First-principles data

We ran r²SCAN+rVV10 on the band of the rock of CH3 bonded to Si (mixed with the motion of the slab's own bonds; 16 modes per cell) on α-cristobalite SiO2(101) with 4.9 Si-CH3 per nm² (simulation cell of 1.6 nm²) (remark: such values missed their lab check in r2SCAN+rVV10; less sure, as it couples to atoms that were held) and found that its lowest harmonic frequency in the band is 797 cm⁻¹, its ν̃_harm of the band's highest-wavenumber component is 835 cm⁻¹, its harmonic vibrational wavenumber for light polarised along the surface normal is 809 cm⁻¹ and its harmonic vibrational wavenumber for polarisation in the surface plane is 800 cm⁻¹.

When the band of the rock of CH3 bonded to Si (the highest in wavenumber of 3 such; 3 modes per cell) at the reacting site after the step SiMe3(NMe2) → SiMe3* + NMe2* on unpassivated Si(100) reconstructed into asymmetric dimers with p(2×2) periodicity (simulation cell of 1.2 nm²) is calculated with r²SCAN+rVV10 (remark: the product may have lower forms), the lowest harmonic frequency in the band is 841 cm⁻¹ and the ν̃_harm of the band's highest-wavenumber component is 859 cm⁻¹.

We ran r²SCAN+rVV10 on the band of the torsion of CH3 bonded to Si (3 modes per cell) at the reacting site after the step O-H* + SiMe2(NMe2)2 → O-SiMe2(NMe2)* + HNMe2 on hydroxyl-terminated α-Al2O3(0001) (15.3 μ-OH/nm²) (simulation cell of 1.4 nm²) (remark: such values missed their lab check in r2SCAN+rVV10; the product may have lower forms; less sure, as it couples to atoms that were held) and found that its lowest harmonic frequency in the band is 335 cm⁻¹ and its ν̃_harm of the band's highest-wavenumber component is 362 cm⁻¹.

We ran r²SCAN+rVV10 on the band of the bend of CH bonded to two C and Hf (the 5th highest in wavenumber of 5 such; 3 modes per cell) at the reacting site after the step N-H* + HfCp(NMe2)3 → N-Hf(C5H5)(NMe2)2* + HNMe2 on β-Si3N4(0001) with 6.0 NH2 and 6.0 NH per nm² (1.5 nm² cell) (remark: such values missed their lab check in r2SCAN+rVV10; the product may have lower forms) and found that its lowest harmonic frequency in the band is 799 cm⁻¹ and its ν̃_harm of the band's highest-wavenumber component is 817 cm⁻¹.